DFT results

crystal, theory, remark, migration energy of the substitutional sulfur–copper vacancy complex [eV]
S diffusion in bulk fcc Cu, GGA-PBEsol, the same calculation in r2SCAN missed its lab check, 0.74